With PBE0-D3(BJ)/SMD//B3LYP-D4, we obtain for the aqueous oxidation of the Si-Si bond of SiH-Si at a corner of a ten-atom cage cut from silicon and capped with H, as on a (111) face (a cluster model of silicon) by H2SO5 (3 extra waters included explicitly, relative to the preassociated etchant at 1 M, single-step oxidation path) (remark: this method missed its lab check) a Gibbs free energy of activation ΔG‡ at 25 °C for the greatest climb from the reactants or any previously reached minimum of 124.9 kJ/mol and a log10 of the reaction rate per bond in 1/s from the Eyring equation at 25 °C with the preassociated etchant complex at 1 M of -9.1.
Calculations on the aqueous cleavage of the Si-O bond of SiF-O at a corner of the cage Si4O6, whose other corners bear H (a cluster model of SiO2) by water (helped by H3PO4) (3 further explicit waters, etchant at 1 mol/L, an alternative to the lowest path found, associative path) with PBE0-D3(BJ)/SMD//B3LYP-D4 (remark: this method missed its lab check) yield a Gibbs free energy of activation ΔG‡ at 25 °C for the greatest climb from the reactants or any previously reached minimum of 40.0 kJ/mol.
With ωB97M-V/SMD//B3LYP-D4, we obtain for the aqueous SiF3-CH2Si(OH)3 + H2O reaction (Si–C cleavage, cluster model of SiC or SiCO) (neat H₂O, associative path, 3 added explicit H₂O) (remark: this method missed its lab check) a Gibbs free energy of activation ΔG‡ at 25 °C for the greatest climb from the reactants or any previously reached minimum of 154.6 kJ/mol and a log10 of the reaction rate per bond in 1/s from the Eyring equation for pure water at 25 °C of -14.3.
With r2SCAN-D4/SMD//B3LYP-D4, we obtain for the breaking by water, helped by H3PO4, of the Si-Si bond of an edge SiHF-Si on a ten-atom silicon cage capped with H (a (100)-face cluster model of silicon), in aqueous solution (microsolvated by 3 extra waters, 1 mol/L etchant, associative route, not the most favorable path found) (remark: this method missed its lab check) a Gibbs free energy of activation ΔG‡ at 25 °C for the greatest climb from the reactants or any previously reached minimum of 98.6 kJ/mol.